At the r2SCAN+rVV10 with HSE06 band edges level, the Fm-3m HfO<sub>2</sub>(110)/Pmc2<sub>1</sub> ScAlN<sub>2</sub>(110) [wurtzite (10-10)] heterojunction shows a ΔE<sub>v</sub> (HfO<sub>2</sub> relative to ScAlN<sub>2</sub>) of -0.942 eV and a ΔE<sub>c</sub> (HfO<sub>2</sub> relative to ScAlN<sub>2</sub>) of 0.280 eV.